monoclinic Cu$_{2}$SiS$_{3}$, uniaxially strained by +2.4% along [001]; DFT-PBEsol (remark: doubtful); static permittivity 11.6